Crystal & Case & Theory & Remark & Energy separation of the Γ valley from the lowest conduction band minimum in the undoped crystal [eV] & Shift of the Γ-point conduction band valley relative to E$_{C}$ after doping [eV] & Height of the valley at 0.81 of the Γ-to-X distance above the bottom of the conduction band in the pure host [eV] & Dopant-induced change in the offset from the band edge of the conduction valley at 0.81 of the Γ–X line [eV] \\
\hline
beryllium-doped germanium (Fd-3m) with a substitutional dopant concentration of 6.8×10²⁰ cm⁻³ (1.56 at.%) & non-SOC calculation, ordered array of neutral impurities, host at its undoped r2SCAN lattice constants, conduction band edge defined at L & HSE06 on r2SCAN geometries & not checked against measurements & -0.042 & 0.057 & 0.322 & -0.015 \\
zinc-doped germanium (Fd-3m) with a substitutional dopant concentration of 3.4×10²⁰ cm⁻³ (0.781 at.%) & non-SOC calculation, ordered array of neutral impurities, host at its undoped r2SCAN lattice constants, conduction band edge defined at L & TASK on r2SCAN geometries & not checked against measurements & -0.077 & 0.007 & 0.439 & -0.004 \\